Computed values

At the DFT (r2SCAN) level, Sn on In's site with added H near the interface of amorphous Al2O3 on bixbyite In2O3(001) (0.9 Å into the bixbyite In2O3 from interface 1) (remark: one site in one model; shallow levels aren't counted) shows a charge state stable throughout the bixbyite In2O3 bandgap of 2 e.